* substitutional Rh on the Si site 4.6 Å below the Si/Ti-terminated C54-TiSi₂(131) surface, axes a < b < c: RPBE on rescaled rev-vdW-DF2 geometries (remark: the same calculation in rev-vdW-DF2 missed its lab check on pure metals) E_f(Rh_Si) with respect to solid Rh and Si 0.89 eV
* Ta-site Ga in amorphous Cu₅₀Ta₅₀, mean over sites: PBEsol on r²SCAN geometries (remark: not checked against measurements; a learned potential made the glass; only 2 sites gave a value) E_sub (vs. bulk Ga and bulk Ta) -0.29 eV